DFT results

Formula & Space group & Case & experiment & Method & Remark & Result \\
\hline
monoclinic Ca$_2$YLuCo$_4$Ge$_4$ & No. 12 & - & - & r2SCAN & - & K$_0$ 87 GPa \\
epsilon-tantalum nitride & No. 189 & under 8 GPa & - & vdW-DF3-opt2 & - & density of electronic states g(E) within roughly 0.2 eV on either side of the Fermi level 0.095 states/eV per atom \\
orthorhombic CaPd$_2$As$_3$P & No. 44 & - & - & PET-MAD-S 1.6 (machine-learned potential) & doubtful: the cell and its end members may not have kept one structure & E$_{mix}$ (ref. CaPd$_2$P$_4$ and CaPd$_2$As$_4$, both I4/mmm) 12.95 meV per atom \\
half-Heusler ZrRhBi & - & - & - & BLYP & - & cell volume per atom 23.7 Å³/atom \\
cubic RbLiHgTe & No. 216 & - & - & AM05 & doubtful: the cell is unstable against strain in DFT & C11 34.66 GPa; C12 11.24 GPa; C44 -21.47 GPa \\
tetragonal CaCo$_2$Si$_2$ & No. 139 & biaxially strained by +2.4% in the (001) plane & - & PBEsol+DMFT & - & largest paramagnetic-state d-shell local moment at long times 0.135 Bohr magnetons; instantaneous d-shell moment (maximum over sites) 1.363 Bohr magnetons; quasiparticle mass renormalization 1.276 \\
lithium niobate-type zinc metagermanate & - & +2% axial strain in the [11-20] direction & - & r2SCAN & - & mean transverse normal strain -0.559 % \\
orthorhombic Au2SeTe & Cmc21, orthorhombic & - & - & PET-MAD-S 1.6 (machine-learned potential) & - & cell volume per atom 26.5 Å³/atom \\
monoclinic ordered AlP$_{0.25}$As$_{0.75}$ & No. 6 & - & - & HSE06 & - & computed band-gap energy 2.36 eV \\
Mn2CoZn & P4mm & - & - & PBEsol & doubtful; without LO-TO splitting & ω$_{max}$(Γ) 274 cm^-1 \\
cubic MnRh & No. 221 & - & - & optPBE-vdW & - & magnetic moment 2.05 Bohr magnetons per atom \\
A15 trivanadium silicide & No. 223 & +1.6% strain along the [111] axis, no transverse cell relaxation & unstrained V3Si (Pm-3n): band gap = 0 eV (a metal, no gap) & HSE06 & - & computed band-gap energy 0.00 eV \\